Simulation summary

formula & space group & system & functional & remark & initial-state Si 2p binding-energy shift with respect to the Si_B defect with charge +1 [eV] \\
\hline
h-BN & #194 & Si_B-C_B complex, at the measured lattice, charge 0, atom: Si with 3 N at 1.75 to 1.82 Å, part of the defect & r2SCAN ΔSCF & such values missed their lab check; the frozen core may make Si's shifts 10 to 20% too large & -3.06 \\